Simulation summary

Calculations on palladium on the nickel site in HNiOF (space group R3m) (1 in 7) with HSE06 (remark: doubtful: the run may have ended in a false, metastable or unconverged electronic or spin state) yield a computed maximum bandgap in the neighbourhood of the Fermi energy of 3.681 eV, a computed electronic gap between occupied and empty levels of 3.681 eV and a total magnetization of the cell of 10 μ_B.

Calculations on silver on the gold site in LaAuBi<sub>2</sub> (space group P4/nmm) (1 in 8) with HSE06 yield a ΔE<sub>sub</sub> of 0.09 eV.

Calculations on Zr<sub>3</sub>Se<sub>4</sub> (space group C2/m) with PBEsol yield a bulk elastic modulus of 81 GPa.

With r2SCAN, we obtain for CsAlTe<sub>2</sub> (space group C2/c) an electron effective mass of 0.70 mₑ.

With HSE06, we obtain for the (001) surface of NiHfAs<sub>2</sub> (space group Pnma) (6.5 Å film) a computed energy band gap of 0.00 eV.

Calculations on magnesium on the calcium site in CaScS<sub>2</sub> (space group R-3m) (1 in 7) with TPSS yield an electronic DOS in a window of about ±0.4 eV centered on the Fermi energy of 0.418 states/eV per atom.

Calculations on the (11-20) surface of KLaS<sub>2</sub> (space group R-3m) (12.7 Å film) with PBEsol+D3(BJ) yield an ionization energy of 4.47 eV.

With rVV10, we obtain for a nanosheet of PdSeO<sub>3</sub> (space group C2/m) (3 layers) an energy of cleavage of 0.52 J m-2.